Crystal	System	Theory	Remark	Hf 4f7/2 chemical shift referenced to the hafnium atom bonded to 4 Br in the free HfBr₄ molecule [eV]
HfO₂(1̄11) (monoclinic, hydroxylated, 2.3 terminal OH nm⁻² + 2.3 bridging OH nm⁻²)	Hf atom (in Br2Hf; bonded to 2 Br, and to 3 O of the surface) of the adsorbed product of the step O-H* + O-HfBr3* → (O)2HfBr2* + HBr (earlier: HfBr4 binds at O-H and loses Br as HBr), adsorption density 0.76 nm⁻²	PBEsol ΔSCF on r²SCAN+rVV10 geometries	not checked against measurements; the product may have lower forms; less sure for a transition metal in a compound	-2.60